First-principles data

Formula  Space group  System  Method  Result
strontium copper arsenide (SrCuAs)  P-6m2  -  r2SCAN+D3(BJ)  volume 22.0 Å³/atom
Ag2CdGeSe3Te  Cm  +1.6% biaxial strain in the (010) plane  vdW-DF2  lowest optical phonon at the zone centre (negative if imaginary) 23.23 cm⁻¹